{"formula": "Li2ZnSnTe4", "sg": "I-42m, #121", "xc": "DFT-r2SCAN", "mass density [g cm⁻³]": 4.71, "E_hull (compound itself excluded from the hull) [meV/atom]": 13, "cohesive energy (E_coh) [eV/atom]": 2.78}
{"formula": "MnCoAl5", "sg": "P4/mmm, #123", "case": "(113) surface", "xc": "DFT-r2SCAN", "work function [eV]": 4.43}
{"formula": "CaAl12", "sg": "I4/mmm, #139", "case": "(101) surface", "xc": "DFT-r2SCAN", "γ_surf [J m-2]": 0.88}
{"formula": "Ba2S3", "sg": "I41md", "xc": "DFT-HSE06", "calculated E_g^dir [eV]": 2.63, "bandgap calculated with spin–orbit coupling (SOC) [eV]": 2.63, "mass density [g cm⁻³]": 4.23, "E_hull (compound itself excluded from the hull) [meV/atom]": 59, "experimental value": "density = 4.13 g/cm³ (single crystal, X-ray density, X-ray diffraction)"}
{"formula": "Cu3RuO6", "sg": "R-3, #148", "case": "(12-32) surface", "xc": "DFT-r2SCAN", "work function [eV]": 5.92}
{"formula": "Mo13O33", "sg": "P1, #1", "xc": "r2SCAN+U", "calculated E_g^dir [eV]": 0.58, "bandgap calculated with spin–orbit coupling (SOC) [eV]": 0.53}
{"formula": "ErPd2Ge", "sg": "Pnma, #62", "case": "(111) surface", "xc": "DFT-r2SCAN", "γ_surf [J m-2]": 1.41}
{"formula": "LaAu2", "sg": "P6/mmm, #191", "xc": "DFT-r2SCAN", "G-modulus [GPa]": 16, "modulus of elasticity in tension [GPa]": 45}
{"formula": "ScHf2N2", "sg": "Immm, #71", "case": "dilute Sb impurity", "xc": "DFT-r2SCAN", "N-site substitutional solution enthalpy of Sb [eV]": 3.93, "heat of solution of antimony on the nitrogen sublattice at the solubility limit [eV]": 5.59, "Sb_N defect relaxation volume ΔV_rel [Å³]": 25.3}
{"formula": "Pr3CuSi2", "sg": "Pnma", "xc": "DFT-r2SCAN", "remark": "4f moments left out", "maximum local magnetic moment [Bohr magnetons]": 0.21, "saturation magnetic polarisation J_s [T]": 0.14, "absolute spin polarisation at the Fermi level [%]": 45, "ferromagnetic stabilization energy relative to the lowest competing magnetic order [meV per magnetic atom]": 11}
{"formula": "mullite-type Bi2Al4O9", "case": "Pd(Al)", "xc": "r2SCAN, against HSE06's band edges", "donor level below the CBM [eV]": 1.79, "acceptor ionization energy [eV]": 2.81, "deepest defect transition level, from the nearer of the VBM and CBM [eV]": 1.79}
{"formula": "AgScTe2", "sg": "P-3m1, #164", "xc": "DFT-HSE06", "calculated energy band gap [eV]": 0.85}
{"formula": "Y5BS4", "sg": "I4/m, #87", "xc": "r2SCAN+rVV10", "bulk modulus K [GPa]": 95}
{"formula": "NaLaPdO3", "sg": "P-1", "xc": "DFT-r2SCAN", "magnetic moment [μB per atom]": 0.00}
{"formula": "Nb2Cu", "sg": "Fmmm, #69", "xc": "DFT-r2SCAN", "formation enthalpy [eV/atom]": 0.03}
{"formula": "zincblende gallium arsenide", "xc": "DFT-HSE06", "calculated energy band gap [eV]": 1.28, "experimental value": "band gap = 1.43 eV (zincblende)"}
{"formula": "Mn2Zn5Ga", "sg": "Pbam", "case": "(201) surface", "xc": "RPBE", "H adsorption energy (RPBE) [eV]": 0.02, "OH adsorption energy (RPBE) [eV]": -0.13, "energy of adsorption of H minus that of OH using the Hammer–Hansen–Nørskov revised PBE (RPBE) functional [eV]": 0.15}
{"formula": "CaGa2S4", "sg": "P21/c", "case": "(120) surface", "xc": "DFT-r2SCAN", "γ_surf [J m-2]": 0.48}
{"formula": "Ruddlesden–Popper Sr3Zr2O7", "sg": "Cmc21, #36", "xc": "DFT-r2SCAN", "magnetic moment [μB per atom]": 0.00}
{"formula": "Mg3WO6", "sg": "P21/c, #14", "xc": "DFT-r2SCAN", "G-modulus [GPa]": 89, "modulus of elasticity in tension [GPa]": 225}
{"formula": "Tm3Pd4Ge4", "sg": "Immm, #71", "xc": "DFT-r2SCAN", "mass density [g cm⁻³]": 10.19, "E_hull (compound itself excluded from the hull) [meV/atom]": -11, "electronic DOS g(E_F) [per eV per atom]": 0.55}
{"formula": "Sc4InN3", "sg": "P63/mmc, #194", "xc": "DFT-r2SCAN", "formation enthalpy [eV/atom]": -1.78}
{"formula": "MnGa15Bi8P8", "sg": "C2, #5", "xc": "r2SCAN+rVV10", "maximum local magnetic moment [Bohr magnetons]": 3.88, "saturation magnetic polarisation J_s [T]": 0.06, "absolute spin polarisation at the Fermi level [%]": 87, "ferromagnetic stabilization energy relative to the lowest competing magnetic order [meV per magnetic atom]": 12}
{"formula": "Ti4WC4N", "sg": "R-3m", "case": "(10-110) surface", "xc": "the study of adsorption in BEEF-vdW (on RPBE's structures)", "σ_BEEF-vdW(ΔE_ads(H)) [eV]": 0.12}